When Sc2Ni3Si6 in Cmmm is calculated with DFT-PBE, the net magnetization is 0.00 μB/atom.